With PBEsol, we obtain for the band of the Ge-H stretch of GeH bonded to Ge and two Si (one mode per cell) at the reacting site before the step Cl* + H* → HCl(g) (at the two atoms of one dimer (Ge-Cl and Ge-H)) on otherwise adsorbate-free Si(001)(2×1) (2.4 nm² cell) a mean bond length ⟨r⟩ of the stretching bonds of 1.543 Å.

With rev-vdW-DF2, we obtain for the band of the C-C stretch of CH bonded to two C and Hf (mixed with the skeletal bend at Hf bonded to five C, N and two O; the lower in wavenumber of 2 such; one mode per cell) at the reacting site after the step O-H* + O-Hf(C5H5)(NMe2)2* → (O)2Hf(C5H5)(NMe2)* + HNMe2 (earlier: HfCp(NMe2)3 binds at O-H and loses NMe2 as HNMe2) on amorphous SiO2 surface carrying 4.1 × 10¹⁴ OH/cm² (1.5 nm² cell) (remark: one small patch, and a learned potential made the glass; the product may have lower forms) a mean bond length ⟨r⟩ of the stretching bonds of 1.422 Å.